Simulation summary

## (101) surface of α-cristobalite SiO2 bearing 2.4 trimethylsiloxy and 2.4 OH groups per nm², etch step (*O)Si(CH3)3 + HCl(g) + H2O(g) → (*O)SiCl(CH3)2 + CH4(g) + H2O(g) (HCl replacing CH3, with H2O as the proton's relay), simulation cell with a 1.63 nm² cross-section parallel to the surface
ωB97M-V//r2SCAN+rVV10 results
remark: not checked against measurements
coadsorption energy of the two molecules before reaction (negative = bound): -1.12 eV
ΔE_rxn (separated reactants → separated products): -1.24 eV
energy of the adsorbed products relative to the separated reactants, before desorption: -1.75 eV
desorption energy (E_des) of both product molecules: 0.51 eV